First-principles data

crystal, space group, method, calculated bandgap [eV]
ordered Sc₀.₂₅In₀.₂₅Al₀.₅N, "I4̄, tetragonal", DFT-LDA, 2.6
Al₂InAs₃, "P3m1, trigonal", PBE0, 2.3